Simulation summary

According to r²SCAN+D3(BJ)-ATM, a Sb dopant on a Mg site in rhombohedral MgCaLi₂Cl₆ [#146] (on 1 of 4 sublattice sites) has a ΔE_sub of 5.50 eV.

At the SevenNet-0 (machine-learned potential) level, tetragonal Al₅Ni₃Pt₂ [#123] shows a V/N of 13.1 A^3/atom.